First-principles data

At the v2-sregTM level, Fe substituting for Nb in Li3NbO4 (I-43m) (1 in 4) shows a net spin moment of the cell of 3 μB and a largest spin moment on one atom of 2.205 μB.

According to HSE, the (100) surface of MgAg8Sn2 (C2/m) (14.6 Å film) (remark: doubtful: it includes the strain energy of another functional's geometry) has a surface energy of 0.70 J/m².

According to r²SCAN, a (101)-oriented PtIn₂ surface (I4/mcm, no. 140) (6.4 Å thick film) has a mean distance to the nearest neighbour of 2.730 Å, a distance between the film's outermost nuclei of 5.084 Å and a shortest distance between two atoms of 2.708 Å.

At the GGA-PBEsol level, a P atom occupying a Sb lattice site in Ni₉Zn₂Sb (P4/mmm, no. 123) (substituted fraction x = 1/4) shows a density of states within about 0.4 eV of the Fermi level of 1.062 states/eV per atom, a spin polarisation near the Fermi level of -28.68 %, a net spin moment of the cell of 9.68 μB and a largest spin moment on one atom of 0.432 μB.

At the HSE03 level, Nb₂Mo₃Si₁₀ (Fmmm, no. 69) shows a density of states within about 0.4 eV of the Fermi level of 0.207 states/eV per atom.

At the BLYP level, a Rh atom occupying a Cu lattice site in CuBC₄N₄ (P4̄3m, no. 215) (substituted fraction x = 1/4) shows a calculated widest gap near the Fermi level of 2.331 eV and a calculated gap between filled and empty levels of 2.331 eV.

According to PET-OMAD-S (machine-learned potential), a (100)-oriented Ga₄AlSb₅ surface (I4̄, no. 82) (19.4 Å thick film) has a surface energy of 0.70 J/m².

According to GGA-PBEsol, a (100)-oriented BaSbO₂Cl surface (Cmcm, no. 63) (8.7 Å thick film) has a surface energy of 0.74 J/m².